Simulation summary

Calculations on Ni2HgSn [P-3m1, no. 164] with PET-OMat-S (machine-learned potential) yield a lowest zone-centre optic mode frequency (negative when imaginary) of 37.14 cm-1.
With PET-OMAD-S (machine-learned potential), we obtain for a freestanding sheet of MoSSe (biaxial strain ε∥ = -1%) a lowest zone-centre optic mode frequency (negative when imaginary) of 202.7 cm-1.
With DFT (PBEsol), we obtain for CeO2 [P4_2/mnm, no. 136] a lowest zone-centre optic mode frequency (negative when imaginary) of 58.94 cm-1, an orientationally averaged electronic relative permittivity εr,∞ of 6.322, an orientationally averaged refractive index in the long-wavelength limit of 2.514 and a linear birefringence (e-ray index minus o-ray index) of 0.206. When CeO2 (fluorite, Fm-3m) is measured, the electronic permittivity is 5.31 and the refractive index is 2.2 (infrared).
With DFT (r2SCAN), we obtain for ordered Si0.375Ge0.625 [Pmm2, no. 25] (+0.75% equibiaxial strain in (100)) a lowest zone-centre optic mode frequency (negative when imaginary) of 86.00 cm-1.